First-principles data

amorphous In-Ga-Zn-O (In:Ga:Zn = 1:4:1), H atom (of a hydroxyl; nearest O at 0.981 and 1.80 Å; its O has Ga at 2.00 Å (which has 5 O), Zn at 2.00 Å (4 O), Zn at 2.12 Å (4 O)) at interstitial H (charge -1; as a hydroxyl; nearest metals Zn at 2.4 Å, Ga at 2.5 Å, Zn at 2.6 Å, Ga at 2.6 Å and In at 3.1 Å) / LAK on r2SCAN geometries (remark: such values missed their lab check, which had only other elements; a learned potential made the glass; metals trap two of the electrons, and in HSE06 such forms are almost never as stable as charge +1; includes a lasting rearrangement of the glass) / ²H C_Q: 0.236 MHz / electric field gradient asymmetry parameter: 0.01
third transition state in the aqueous cleavage of the Si-N bond of Si(SiH3)2(NH2)-NHSiH3 (a cluster model of silicon-rich nitride) by OH⁻, 3 further explicit waters, etchant at 1 mol/L, associative path; at this point: Si-O forms / B3LYP-D4/C-PCM / distance between the central Si and the leaving N: 1.769 angstrom / absolute value of the imaginary frequency: 93 cm^-1 / length of the partially formed Si-O bond: 2.707 angstrom / angle θ between the incipient bond and the bond to the leaving group (LG): 175 degrees
reconstructed F/NH-containing amorphous Si₃N₄ with 3.4 nm⁻² of N each substituted by 3 F, surface unit cell of 1.16 nm² / r2SCAN+rVV10 (remark: a rebuilt layer, which a real surface needn't reach; one patch of a glass that a learned potential made) / no. of broken back bonds (whole cell): 6
otherwise H-saturated Si(110) surface, band of the rock of CH3 bonded to Si (mixed with the wag of SiH2 bonded to C and Ge; 2 modes per cell) at the reacting site after the step SiH3CH3(g) → SiH2CH3* + H* (at two bonded surface atoms (bare Ge and bare Ge)), 1.3 nm² supercell / r2SCAN+rVV10 (remark: not checked against measurements; the product may have lower forms) / I_IR per cell (E ⊥ surface): 110 km/mol
rutile TiO2 (space group P42/mnm), vacancy of Ti, net spin 0 μB at charge -2 and 1 μB at charge -3, in a metastable form at charge -3 / r2SCAN (remark: one charge is never the lowest (negative U); one charge would lose its carrier to a band; depends on the cell's size) / generalized coordinate change ΔQ, charge states -2/-3: 0.62 amu^½ Å / maximum atomic displacement between charge states -2 and -3: 0.03 angstrom
diamond(100)-(2×1), with one H on each dimer atom, etch step (*C)2(*CH)CH + O(g) → (*C)2(*CH)C• + OH(g) (O• taking H), 1.01 nm² cell / rev-vdW-DF2//r2SCAN+rVV10 (remark: not checked against measurements; other bonds change too) / reaction energy at infinite separation of both reactants and products: -0.10 eV / reaction energy from the separated reactants to the adsorbed products, before desorption: -1.30 eV / E_des(product): 1.20 eV
quartz (silicon(IV) oxide) (space group P3₂21, #154), sulfur–zirconium defect pair (S_O–Zr_Si), total magnetic moment 0 μB for q = 0 and 1 μB for q = -1 / DD-r2SCAN (remark: such values missed their lab check) / vertical emission energy for radiative electron capture at charge state 0: 0.65 eV / vertical photoionisation energy for electron release from charge state -1: 3.19 eV / vertical optical emission energy, defect to valence band, charge -1 before capture: 7.39 eV / vertical photoionization energy for hole emission from charge state 0: 9.93 eV
amorphous SiOₓ with x = 1.5 (modelled as Si44O66), reaction Si-O + H2 → Si-H + H-O of one molecule with one Si-O bond, at one 1.66 Å bond picked for a low transition state, with the attacked Si bonded to 2 O and 2 Si, and the leaving O to 2 Si at an angle of 147° to the bond / PBE0-D3(BJ) on r2SCAN+rVV10 geometries (remark: the same calculation in r2SCAN+rVV10 missed its lab check on reaction energies; the glass is a bond-switching model) / energy of the product minus that of the free molecule plus the empty glass: 0.92 eV
Nb₄N₃ (niobium nitride) (space group I4/mmm, #139), interstitial germanium (Geᵢ) diffusion / r2SCAN / QTAIM charge of Ge in the ground-state configuration: -0.99 e / m_Ge, lowest-energy state: 0 μ_B / ground-state relaxation volume: 14.9 Å³ / d_min(Ge-Nb) in the lowest-energy configuration: 2.39 angstrom / d_min(Ge-N) in the lowest-energy configuration: 3.10 angstrom
clean Cu(100), reaction AlMe3 → AlMe2* + Me* (dissociative adsorption), surface cell area 1.01 nm² / RPBE//r2SCAN+rVV10 (remark: r2SCAN+rVV10 missed its lab check on barriers; the saddle may be that of another motion) / barrier height referenced to the adsorbed state: 0.28 eV / TS energy vs. separated reactants: 0.48 eV / reverse activation energy: 0.18 eV / overall energy barrier (largest rise from any state to a later one): 0.48 eV
clean monoclinic ZrO₂(1̄11) slab, C atom (bonded to 3 H and Ga; one of 2 alike) of intact adsorbed GaMe3, adsorption density 0.75 nm⁻² / r2SCAN ΔSCF on r2SCAN+rVV10 geometries (remark: not checked against measurements) / C 1s binding energy shift with respect to C bound to 3 H and one Ga in gaseous trimethylgallium: -1.04 eV / initial-state C 1s CLS vs. C bonded to 3 H and Ga in gas-phase GaMe3: 0.26 eV / final-state (screening) contribution to the C 1s core-level shift relative to C bonded to 3 H and Ga in gaseous GaMe3: -1.30 eV
the reaction Ti(CH3)Cl3* + Si* → Ti(CH3)Cl2* + SiCl* on Si-terminated C54-TiSi2(111) precovered with 8.8 Si per nm², 1.36 nm² cell / r2SCAN+rVV10//rev-vdW-DF2 (remark: the same calculation in rev-vdW-DF2 missed its lab check on clean surfaces' barriers; the barrier may be too low, as DFT didn't follow the whole path; DFT didn't follow the whole path) / activation energy relative to the separately adsorbed reactants: 0.29 eV
wurtzite gallium mononitride, nitrogen on the gallium site (N_Ga), charge +3, Cs symmetry, local vibrational mode: the highest of 6, mainly a stretch of N-N / r2SCAN / proportion of the vibrational mode's kinetic energy localised on the nitrogen of the defect: 0.61 / mode kinetic energy fraction on N at 1.31 Å from the defect's N: 0.34 / polar angle θ of the displacement relative to c (defect N): 13 degrees
amorphous In-Ga-Zn-O (In:Ga:Zn = 4:1:1), O atom (neighbours In at 2.03 Å (which has 5 O), In at 2.11 Å (5 O), In at 2.19 Å (4 O); 2.59 Å from the defect) at an O vacancy (charge +2; the missing O was bonded to 3 In; nearest metals In at 2.3 Å, In at 2.5 Å, In at 2.8 Å, In at 3.0 Å and In at 3.1 Å), broadened by 1 eV, energy scale aligned to the experimental peak of ZnO / LAK with a full core hole on r2SCAN geometries (remark: not checked against measurements; a learned potential made the glass) / cross section at the 1st of 3 maxima in the O K-edge NEXAFS spectrum: 0.86 Mb / O K-edge absorption cross section at the 2nd of 3 peaks: 0.70 Mb / σ_abs at the 3rd of 3 O K-edge peaks: 0.43 Mb
tetragonal tin(II) oxide, hydrogen–hydrogen defect pair (Hᵢ–Hᵢ), charge +2, C1 symmetry, local vibrational mode: the 3rd highest of 6, a bend or wag of H across its bond to O / r2SCAN (remark: the structure may be metastable in r2SCAN) / harmonic wavenumber ν̃: 1032 cm^-1 / harmonic LVM frequency ω after D substitution of both H atoms in the defect: 739 cm^-1
hydroxyl-terminated bixbyite In₂O₃(111) with 3.4 bridging OH groups per square nanometer, C atom (in C4H10Ga; bonded to 3 H and C; one of 2 alike) of the adsorbed product of the step O-H* + GaEt3 → O-GaEt2* + C2H6, adsorption density 0.56 nm⁻² / HSE06 ΔSCF on r2SCAN+rVV10 geometries (remark: not checked against measurements; the product may have lower forms) / C 1s core-level shift (CLS) referenced to the C atom with 3 H and one C as neighbors in an isolated GaEt3 molecule: -1.53 eV